Calculated properties

| formula | method | closest P-F separation between the central atom and its ligands [Å] | maximum P-F distance between the central atom and its ligands [Å] | intrinsic atomic orbital partial charge on the central phosphorus [e] | Q_Bader of the central P [e] |
|---|---|---|---|---|---|
| gaseous PF5 | PBE0-D3(BJ) | 1.542 | 1.580 | 2.50 | 3.97 |